Simulation summary

Fe$_3$GaC in R$\bar{3}$m, no. 166
functional: DFT (r2SCAN)
density: 7.34 g/cm^3
energy above the convex hull of competing phases: 134 meV/atom
E$_{coh}$ per atom: 4.86 eV atom⁻¹
density of states at the Fermi level: 0.45 per eV per atom

Rb$_4$Mg$_3$Cl$_{10}$ in I4/mmm, no. 139
functional: r2SCAN+rVV10
density: 2.89 g/cm^3
energy above the convex hull of competing phases: 0 meV/atom
E$_{coh}$ per atom: 3.58 eV atom⁻¹

Y$_2$CF$_2$ in P$\bar{3}$m1, no. 164
functional: DFT (r2SCAN)
density: 5.15 g/cm^3
E$_{coh}$ per atom: 6.23 eV atom⁻¹

Co3Si in Cmmm
functional: DFT (r2SCAN)
density: 7.99 g/cm^3
energy above the convex hull of competing phases: 23 meV/atom
E$_{coh}$ per atom: 4.93 eV atom⁻¹
density of states at the Fermi level: 0.58 per eV per atom

tricalcium diphosphide in R$\bar{3}$c, no. 167
functional: DFT (r2SCAN)
density: 2.09 g/cm^3
energy above the convex hull of competing phases: 35 meV/atom
E$_{coh}$ per atom: 3.90 eV atom⁻¹
experiment: Ca3P2 (trigonal, R3m): density = 2.51 g/cm³

K$_2$ZnZrS$_4$ in Cm, no. 8
functional: DFT (r2SCAN)
density: 3.21 g/cm^3
energy above the convex hull of competing phases: 24 meV/atom
E$_{coh}$ per atom: 4.10 eV atom⁻¹

rock salt zirconium(III) nitride
functional: DFT-PBEsol
density: 7.41 g/cm^3
energy above the convex hull of competing phases: -97 meV/atom
density of states at the Fermi level: 0.33 per eV per atom
experiment: density = 7.3 g/cm³ (cubic, 293 K)

K2NiF4-type Pr$_2$NiO$_4$
functional: DFT (r2SCAN)
density: 7.33 g/cm^3
energy above the convex hull of competing phases: 5 meV/atom

PtIn in C2/m, no. 12
functional: DFT (r2SCAN)
density: 13.65 g/cm^3
energy above the convex hull of competing phases: 54 meV/atom
E$_{coh}$ per atom: 4.61 eV atom⁻¹
density of states at the Fermi level: 0.33 per eV per atom

CdBe3Se4 in I-42m
functional: r2SCAN+rVV10
density: 4.85 g/cm^3
energy above the convex hull of competing phases: 52 meV/atom
E$_{coh}$ per atom: 3.81 eV atom⁻¹

Mg2Pd2Al in I4/mmm
functional: DFT (r2SCAN)
density: 5.82 g/cm^3
energy above the convex hull of competing phases: 40 meV/atom
E$_{coh}$ per atom: 3.73 eV atom⁻¹
density of states at the Fermi level: 0.33 per eV per atom

SrCu$_7$O$_{12}$ in Im$\bar{3}$, no. 204
functional: DFT (r2SCAN)
density: 6.29 g/cm^3
energy above the convex hull of competing phases: 58 meV/atom
E$_{coh}$ per atom: 4.00 eV atom⁻¹
density of states at the Fermi level: 0.40 per eV per atom